DFT results

- protonation of adsorbed acac by CH3OH* to form Hacac* and CH3O* on Ru(0001), Hacac: acetylacetone (enol), acac: acetylacetonate: rev-vdW-DF2 (remark: not checked against measurements) ΔE_r (each adsorbed species calculated separately) -0.11 eV